Calculated properties

Q: What does r2SCAN+rVV10 give for one CH4 molecule in densified SiO2 glass (remark: not checked against measurements; the glass is a bond-switching model)?
A: The median Ea for permeation (highest transition state on the easiest route through the glass vs. the free gas, n = 5 cells) is 2.59 eV, the activation energy for permeation with ZPE correction (peak of the most favourable route through the glass, measured from the free gas, median across 5 cells) is 2.79 eV, the median diffusion barrier over 5 cells (highest point on the lowest-barrier path through the glass, relative to the lowest-energy site) is 2.64 eV and the ZPE-corrected diffusion barrier (highest point on the lowest-barrier path through the glass, relative to the most stable site, median of 5 cells) is 2.74 eV.

Q: What does r2SCAN on r2SCAN+rVV10 geometries give for one HF molecule in organosilicate glass (SiCOH) with CH2 as a quarter of its bridges (modelled as Si32C16O48H32) (at one cell's bottleneck, centred 2.26 Å from the nearest atom of the undisturbed glass, closest contact H to H 1.99 Å) (remark: not checked against measurements; the glass is a bond-switching model)?
A: The activation energy for permeation, from the gas phase to the top of the easiest path through the glass is -0.18 eV and the diffusion barrier (highest point on the lowest-barrier path through the glass, relative to the lowest-energy site) is 0.34 eV.

Task: estimate the r2SCAN on r2SCAN+rVV10 geometries result for one HCl molecule in amorphous SiOCN with 11% H (modelled as Si40O40N18C10H14) (at one cell's bottleneck, in a ring of 7 Si, 2 N and 5 O atoms, centred 1.75 Å from the nearest atom of the undisturbed glass, closest contact H to O 1.84 Å) (remark: not checked against measurements; the glass is a bond-switching model; for the intact gas, which may also react with the glass).
Answer: activation energy for permeation, from the gas phase to the top of the easiest path through the glass 2.96 eV and diffusion barrier (highest point on the lowest-barrier path through the glass, relative to the lowest-energy site) 3.29 eV

Task: estimate the rev-vdW-DF2 on r2SCAN+rVV10 geometries result for one CH4 molecule in OH-containing amorphous SiO2 (OH/Si molar ratio 1/6, cell composition Si36O75H6) (one supercell's bottleneck, ring window of 10 Si + 10 O atoms, centered 0.72 Å from the nearest atom of the guest-free host, minimum contact distance d(H–H) = 1.77 Å) (remark: not checked against measurements; the glass is a bond-switching model).
Answer: activation energy for permeation, from the gas phase to the top of the easiest path through the glass 2.15 eV and diffusion barrier (highest point on the lowest-barrier path through the glass, relative to the lowest-energy site) 2.45 eV

Task: estimate the r2SCAN+rVV10 result for one Ar atom in amorphous SiBCN (hydrogen content 8 at.%, cell composition Si28B24N54C8H10) (at the bottleneck of one simulation cell, in a ring of 4 Si, 4 B, 2 C and 6 N atoms, centered 1.71 Å from the nearest atom of the unperturbed glass, shortest contact Ar–H 2.22 Å) (remark: not checked against measurements; the glass is a bond-switching model).
Answer: activation energy for permeation, from the gas phase to the top of the easiest path through the glass 1.41 eV, diffusion barrier (highest point on the lowest-barrier path through the glass, relative to the lowest-energy site) 1.71 eV and ZPE correction to the permeation barrier 0.02 eV

Task: estimate the r2SCAN on r2SCAN+rVV10 geometries result for one Cl2 molecule in borophosphosilicate glass with three B and two P to 14 Si (modelled as Si28B6P4O75) (at one cell's bottleneck, in a ring of 5 Si, 1 B, 1 P and 7 O atoms, centred 2.19 Å from the nearest atom of the undisturbed glass, closest contact Cl to B 2.56 Å) (remark: not checked against measurements; the glass is a bond-switching model).
Answer: activation energy for permeation, from the gas phase to the top of the easiest path through the glass 1.66 eV and diffusion barrier (highest point on the lowest-barrier path through the glass, relative to the lowest-energy site) 1.65 eV

Q: What does r2SCAN on r2SCAN+rVV10 geometries give for one HCl molecule in hydrogenated a-Si containing 10 atomic percent hydrogen (represented by H12Si108) (remark: not checked against measurements; a learned potential made the glass; for the intact gas, which may also react with the glass; may be too low, as a cell with no path isn't counted)?
A: The median Ea for permeation (highest transition state on the easiest route through the glass vs. the free gas, n = 2 cells) is 2.67 eV and the median diffusion barrier over 2 cells (highest point on the lowest-barrier path through the glass, relative to the lowest-energy site) is 2.20 eV.

Q: What does rev-vdW-DF2 on r2SCAN+rVV10 geometries give for one HF molecule in organosilicate glass (SiCOH) with CH3/Si = 1 (Si22C22O33H66 model) (at the bottleneck of one simulation cell, centered 1.59 Å from the nearest atom of the unperturbed glass, shortest guest–host contact H···H 1.98 Å) (remark: not checked against measurements; the glass is a bond-switching model)?
A: The activation energy for permeation, from the gas phase to the top of the easiest path through the glass is 0.07 eV and the diffusion barrier (highest point on the lowest-barrier path through the glass, relative to the lowest-energy site) is 0.53 eV.

Task: estimate the rev-vdW-DF2 on r2SCAN+rVV10 geometries result for one He atom in amorphous-phase ZrO2 (remark: not checked against measurements; a learned potential made the glass).
Answer: median Ea for permeation (highest transition state on the easiest route through the glass vs. the free gas, n = 5 cells) 1.87 eV and median diffusion barrier over 5 cells (highest point on the lowest-barrier path through the glass, relative to the lowest-energy site) 1.65 eV

Task: estimate the r2SCAN on r2SCAN+rVV10 geometries result for one HF molecule in amorphous porous organosilicate (SiCOH) with a 2:3 molar ratio of methyl groups to silicon (Si27C18O45H54 structural model) (at the bottleneck of one simulation cell, centered 2.56 Å from the nearest atom of the unperturbed glass, shortest guest–host contact H···H 1.92 Å) (remark: not checked against measurements; the glass is a bond-switching model; a lower path may be missing).
Answer: activation energy for permeation, from the gas phase to the top of the easiest path through the glass -0.12 eV and diffusion barrier (highest point on the lowest-barrier path through the glass, relative to the lowest-energy site) 0.35 eV

Task: estimate the rev-vdW-DF2 on r2SCAN+rVV10 geometries result for one H2 molecule in amorphous phosphosilicate with a 1:8 phosphorus-to-silicon atom ratio (represented by Si32P4O74) (remark: not checked against measurements; the glass is a bond-switching model).
Answer: median Ea for permeation (highest transition state on the easiest route through the glass vs. the free gas, n = 5 cells) 0.40 eV and median diffusion barrier over 5 cells (highest point on the lowest-barrier path through the glass, relative to the lowest-energy site) 0.54 eV

Q: What does rev-vdW-DF2 on r2SCAN+rVV10 geometries give for one triplet O2 molecule in amorphous-phase Al2SiO5 (remark: not checked against measurements; a learned potential made the glass; the search can miss sites where the gas takes an electron or reacts)?
A: The median Ea for permeation (highest transition state on the easiest route through the glass vs. the free gas, n = 5 cells) is 2.40 eV.

Q: What does r2SCAN on r2SCAN+rVV10 geometries give for one NO molecule in a-SiCN:H with 39 at.% H (modeled as Si36N22C28H54) (diffusion bottleneck in a single cell, its center 2.06 Å from the closest atom of the guest-free glass, closest contact d(N–H) = 2.21 Å) (remark: not checked against measurements; the glass is a bond-switching model; the search can miss sites where the gas takes an electron or reacts; the barrier is only a lower bound for its path; the top is approximate, as no saddle converged)?
A: The activation energy for permeation, from the gas phase to the top of the easiest path through the glass is 0.14 eV and the diffusion barrier (highest point on the lowest-barrier path through the glass, relative to the lowest-energy site) is 0.26 eV.

Task: estimate the r2SCAN on r2SCAN+rVV10 geometries result for one NH3 molecule in a-SiN:H with 20 at.% H (Si44N62H26 model) (single-cell bottleneck in a ring containing 8 silicon and 8 nitrogen atoms, center-to-nearest-atom distance 1.26 Å in the pristine glass, closest approach 1.48 Å between H and N) (remark: not checked against measurements; the glass is a bond-switching model; for the intact gas, which may also react with the glass).
Answer: activation energy for permeation, from the gas phase to the top of the easiest path through the glass 2.02 eV and diffusion barrier (highest point on the lowest-barrier path through the glass, relative to the lowest-energy site) 2.88 eV

Q: What does rev-vdW-DF2 on r2SCAN+rVV10 geometries give for one Ar atom in amorphous-phase Nb2O5 (single-cell bottleneck in a ring containing 7 niobium and 7 oxygen atoms, center-to-nearest-atom distance 1.84 Å in the pristine glass, closest approach 2.46 Å between Ar and O) (remark: not checked against measurements; a learned potential made the glass; bonds of the glass change)?
A: The activation energy for permeation, from the gas phase to the top of the easiest path through the glass is 2.53 eV and the diffusion barrier (highest point on the lowest-barrier path through the glass, relative to the lowest-energy site) is 2.19 eV.

Q: What does PBE0-D3(BJ) on r2SCAN+rVV10 geometries give for one Xe atom in amorphous silicon oxycarbide with 9% C and no H (modelled as Si42C10O64) (at one cell's bottleneck, in a ring of 7 Si and 7 O atoms, centred 2.31 Å from the nearest atom of the undisturbed glass, closest contact Xe to O 2.70 Å) (remark: not checked against measurements; the glass is a bond-switching model)?
A: The activation energy for permeation, from the gas phase to the top of the easiest path through the glass is 2.53 eV and the diffusion barrier (highest point on the lowest-barrier path through the glass, relative to the lowest-energy site) is 3.02 eV.